Calculated properties

| Compound | Space group | System | Functional | Remark | Result |
|---|---|---|---|---|---|
| BaCa2Mg2In2(11-20) surface | R-3m | 10.2 Å thin film | DFT (r2SCAN) | - | work function 3.27 eV |
| Ga3NPAs | Imm2 | (100) surface, 7.4 Å film | MS2 | doubtful: it includes the strain energy of another functional's geometry | specific surface energy 0.68 J m⁻² |
| Cu2Al2SeTe3 | C2 | - | GAM | - | calculated maximum gap around the Fermi energy 0.965 eV; calculated electronic gap between occupied and empty levels 0.965 eV |
| Ca3La4(101) surface | I4/mmm | 7.4 Å thin film | r2SCAN+D3(BJ)+SOC | doubtful: it includes the strain energy of another functional's geometry | specific surface energy 0.78 J m⁻² |
| Be2Zn3SSe4(100) surface | I-4m2 | 7.6 Å thin film | hybrid DFT (HSE06) | - | specific surface energy 0.36 J m⁻² |
| D022 VPt3 | - | Fe_Pt defect (site 2 of 2), sublattice concentration 1/24 | SevenNet-0 (machine-learned potential) | - | substitution energy E_sub 0.39 eV |
| Cu7Al6 | R-3m | Co_Cu defect (12-fold site), sublattice concentration 1/28 | DFT (r2SCAN) | doubtful | substitution energy E_sub -0.17 eV |
| Pd2AuSn | P4/mmm | Va_Pd× defect, 32-atom supercell, referenced to the pure elements | DFT (PBEsol) | - | E_form 0.91 eV |
| Zn2Ir2LaB | P4/mmm, tetragonal | neutral Zn antisite on the B site, cell size N_atoms = 24 | DFT (PBEsol) | - | electronic DOS in a window of about ±0.4 eV centered on the Fermi energy 0.332 states/eV per atom |
| Co6Pd | R-3m | - | DFT (r2SCAN) | - | calculated VBM–CBM gap 0.00 eV |
| Au3Zn | P-6m2 | - | DFT (LDA) | doubtful: it includes the strain energy of another functional's geometry | ΔH_f -0.07 eV atom⁻¹ |
| LaZnPS | R-3m | (11-20) surface, 6.5 Å film | HISS | - | electron affinity 2.64 eV |
| Mg2Pb3S3Se2 | C2/m | - | DFT (r2SCAN) | - | lattice constant a 7.018 Å; unit cell dimension b 4.050 Å; lattice parameter c 17.10 Å |
| CaMg2Hg3O6 | C2/m | - | DFT (PBEsol) | - | mean atomic volume 14.4 Å³ per atom |
| Nb3WMo2(010) surface | Cm | 9.6 Å thin film | optB88-vdW | - | work function 3.96 eV |
| Fe2PtNi(100) surface | I-4m2 | 5.5 Å thin film | vdW-DF2 | doubtful: it includes the strain energy of another functional's geometry | specific surface energy 1.83 J m⁻² |